With HSE06, we obtain for α-TeVO4(001) surface (12.1 Å film) a magnetization M of 0.2 Bohr magnetons per atom. With r2SCAN, we obtain for a film, in (100) orientation, of RhFe5 (about 13 Å thick, with Cu for the outermost Fe) a magnetization M of 1.8 Bohr magnetons per atom. Calculations on NiCo4 [Immm, No. 71] with HSE12s (remark: doubtful: the cells may be in different spin or electronic states, so their differences needn't come from the stated change) yield a magnetization M of 1.8 Bohr magnetons per atom. With r2SCAN, we obtain for GaIr2Ni4Fe5 [P1, No. 1] a magnetization M of 1.6 Bohr magnetons per atom. With HSEsol, we obtain for the (010) surface of KRuPb2O6 [P21/c] (9.4 Å film) a magnetization M of 0.2 Bohr magnetons per atom. Calculations on Mn2CrSrF8(100) surface [Cmmm, No. 65] (10.5 Å film) with AM05 (remark: not the ground state) yield a magnetization M of 1.2 Bohr magnetons per atom. Calculations on Li14Mn2O9 [P-3] with r2SCAN yield a magnetization M of 0.4 Bohr magnetons per atom. Calculations on VMo2Se6 [Cm, No. 8] with BEEF-vdW yield a magnetization M of 0.1 Bohr magnetons per atom. With MS0, we obtain for CrLiSe2 [P-3m1, No. 164] a magnetization M of 0.8 Bohr magnetons per atom. Calculations on PdCo6(100) surface [I4/mmm, No. 139] (5.1 Å film) with r2SCAN+rVV10 yield a magnetization M of 1.7 Bohr magnetons per atom. With HISS, we obtain for OsBaF6(11-20) surface [R-3, No. 148] (7.5 Å film) a magnetization M of 0.2 Bohr magnetons per atom. With LDA+U, we obtain for PbMnTeO6 [P312, No. 149] (remark: not the ground state) a magnetization M of 0.3 Bohr magnetons per atom. With r2SCAN+rVV10, we obtain for AlPt2Co3(101) surface [P4/mmm, No. 123] (10.4 Å film) a magnetization M of 1.0 Bohr magnetons per atom. With HSE06, we obtain for ScGdSi(100) surface [I4/mmm, No. 139] (8.3 Å film) a magnetization M of 2.7 Bohr magnetons per atom. With MS-PBEl, we obtain for CrPt5 [Cm] a magnetization M of 0.5 Bohr magnetons per atom. Calculations on clinopyroxene FeNaGe2O6(001) surface (7.9 Å film) with WC (remark: not the ground state) yield a magnetization M of 0.5 Bohr magnetons per atom.